{"formula": "Mg₁₄WGa", "sg": "Amm2, orthorhombic", "xc": "PBE+D3(BJ)-ATM", "theoretical band-gap energy [eV]": 0.0}